Simulation summary

NaBSe2 in P3m1 | PET-OMAD-S (machine-learned potential) (remark: without LO-TO splitting) | top optical phonon 738 cm⁻¹
rock-salt HfC in Fm-3m | optB88-vdW (remark: without LO-TO splitting) | top optical phonon 408 cm⁻¹
orthorhombic InGaAsBi in Pmm2, no. 25 | PET-OMat-S (machine-learned potential) (remark: without LO-TO splitting) | top optical phonon 196 cm⁻¹
cubic RuCuAl in F-43m, no. 216, -3% equibiaxial strain in (111) | DFT-PBE (remark: without LO-TO splitting) | top optical phonon 285 cm⁻¹